Computed values

compound; space group; case; functional; result
Y6As2SbBi3; C2/m; -1.5% uniaxial strain along [100]; r2SCAN; "longest distance from As to its first shell of neighbours 2.988 Å; mean transverse strain 0.266 %"
AlAsSSe3; P1; -; HSE06; longest distance from As to its first shell of neighbours 2.332 Å
Pd2As; Cmc21; -3.6% biaxial strain in the (001) plane; r2SCAN; "longest distance from As to its first shell of neighbours 2.723 Å; strain normal to the (001) plane 4.591 %"
MgSn2As2; Cmc21; +1% uniaxial strain along [100]; PBEsol; "longest distance from As to its first shell of neighbours 3.092 Å; mean transverse strain -0.468 %"
Ga4Al2P3As3; Pm; +3.6% uniaxial strain along [100]; r2SCAN; "longest distance from As to its first shell of neighbours 2.491 Å; mean transverse strain -0.773 %"
CoSc2As; Amm2; -; r2SCAN; longest distance from As to its first shell of neighbours 2.834 Å
Sr4Li4As3P; Pm; at 3 GPa; HSE06; "longest distance from As to its first shell of neighbours 3.188 Å; change in volume -6.186 %"
C8H18As2O4; C2/m; -; HSE06+D3; longest distance from As to its first shell of neighbours 1.516 Å
Rb4K8SbAsBi2; Imm2; -; PBEsol; longest distance from As to its first shell of neighbours 3.526 Å
In7P3As3Sb; Imm2; -; r2SCAN; longest distance from As to its first shell of neighbours 2.643 Å
C8H4As2; P21/c; at 3 GPa; rVV10; "longest distance from As to its first shell of neighbours 1.734 Å; change in volume -16.98 %"
Ag5CuAs2S8; C2; at 1 GPa; HSE06; "longest distance from As to its first shell of neighbours 2.206 Å; change in volume -1.741 %"
Hg2Ge2PAs3; C2; -0.5% biaxial strain in the (001) plane; r2SCAN; "longest distance from As to its first shell of neighbours 2.659 Å; strain normal to the (001) plane 0.354 %"
BaGeAs2O8; C2/m; -0.8% biaxial strain in the (001) plane; r2SCAN; "longest distance from As to its first shell of neighbours 1.714 Å; strain normal to the (001) plane 0.440 %"
UAs2; Pnma; +2.4% biaxial strain in the (100) plane; PBEsol; "longest distance from As to its first shell of neighbours 3.097 Å; strain normal to the (100) plane -3.081 %"
Mg4SiGe3P2As6; P1; -; r2SCAN; longest distance from As to its first shell of neighbours 2.636 Å
Fe3As2O8; P-1; +2% biaxial strain in the (001) plane; HSE06; "longest distance from As to its first shell of neighbours 1.708 Å; strain normal to the (001) plane -1.689 %"
WAs2; Cmc21; -1.5% uniaxial strain along [001]; r2SCAN; "longest distance from As to its first shell of neighbours 2.613 Å; mean transverse strain 0.389 %"
MoAs2; Cmc21; -; r2SCAN; longest distance from As to its first shell of neighbours 2.616 Å
LaKAs; Imm2; at 6 GPa; r2SCAN; "longest distance from As to its first shell of neighbours 3.298 Å; change in volume -12.60 %"
NiVAs; Pnma; -; r2SCAN; longest distance from As to its first shell of neighbours 2.637 Å
ordered AlP0.5As0.5; Pmn21; +2.4% uniaxial strain along [010]; PBEsol; "longest distance from As to its first shell of neighbours 2.476 Å; mean transverse strain -0.603 %"
K2SiAsP; Ima2; -; HSE06; longest distance from As to its first shell of neighbours 2.372 Å
NbAs2; C2/m; -2% biaxial strain in the (100) plane; r2SCAN; "longest distance from As to its first shell of neighbours 3.086 Å; strain normal to the (100) plane 1.078 %"